Simulation summary

CaLaAgSe3 (Pnma); r²SCAN with the gap of HSE06, with independent particles; Im(ñ) of the film at 248 nm: 1.67; film refractive index at 248 nm: 2.75
SiC (Pbca), (001) surface; r2SCAN; surface energy σ: 3.2 J m-2 [observed: SiC (phase not stated): mean surface energy = 2.8 J/m² (ceramic)]
cubic Mg3HgSe4 (P-43m); HSE06; calculated lowest direct bandgap: 2.33 eV; calculated Eg^SOC: 2.20 eV
orthorhombic CaSmFeO4 (Aem2), wavelength: 193; HSE06 with independent particles, at long wavelengths; HSE06 independent-particle refractive index in the long-wavelength limit: 2.02; Δn(ω→0) (IPA on HSE06 bands): 0.045